Compound & Method & Remark & log10 of the desorption rate constant in s⁻¹ at 200 °C & log10 of the desorption rate constant in s⁻¹ at 300 °C & log10 of the desorption rate constant in s⁻¹ at 400 °C \\
\hline
AlHBr$_2$ adsorbed on the (110) facet of Al$_3$Ti with Al as the terminating layer & detailed balance with unit sticking on optB88-vdW//rev-vdW-DF2 & the same calculation in rev-vdW-DF2 missed its lab check on binding energies & -4.1 & -0.4 & 2.1 \\
Mo(N(CH$_3$)$_2$)4(ads) on Mo$_3$Si(110) (Si termination) & detailed balance with unit sticking on optB88-vdW//rev-vdW-DF2 & the same calculation in rev-vdW-DF2 missed its lab check on binding energies; an adsorbed state has a lower form, perhaps behind a barrier & 3.9 & 6.2 & 7.9 \\
AlH(N(CH$_3$)$_2$)2* on Al/Rh-terminated RhAl(110) & detailed balance with unit sticking on r2SCAN+rVV10//rev-vdW-DF2 & the same calculation in rev-vdW-DF2 missed its lab check on binding energies & -19.1 & -12.4 & -7.7 \\
adsorbed CH$_2$CHCCH on Mo(111) & detailed balance with unit sticking on r2SCAN+rVV10//rev-vdW-DF2 & the same calculation in rev-vdW-DF2 missed its lab check on binding energies & -29.4 & -21.0 & -15.0 \\
MoOBr$_2$ adsorbed on the Mo/N-terminated (001) surface of β-Mo$_2$N & detailed balance with unit sticking on optB88-vdW//rev-vdW-DF2 & the same calculation in rev-vdW-DF2 missed its lab check on binding energies; some starts fell apart, so it may be short-lived & -31.6 & -22.8 & -16.7 \\
adsorbed SiO on Si-terminated C54-TiSi$_2$(111) & detailed balance with unit sticking on optB88-vdW//rev-vdW-DF2 & the same calculation in rev-vdW-DF2 missed its lab check on binding energies & -6.3 & -2.3 & 0.4 \\
cyclo[CH(SiI$_3$)CHCHCHCH] ring on Ni-terminated Ni$_2$Si(100), δ phase, axes ordered b < a < c & detailed balance with unit sticking on r2SCAN+rVV10//rev-vdW-DF2 & the same calculation in rev-vdW-DF2 missed its lab check on binding energies & -11.3 & -5.9 & -2.2 \\
adsorbed HfBr$_3$ on the silicon-terminated (210) surface of HfSi (indexed with b < c < a) & detailed balance with unit sticking on optB88-vdW//rev-vdW-DF2 & the same calculation in rev-vdW-DF2 missed its lab check on binding energies & -23.6 & -16.4 & -11.4 \\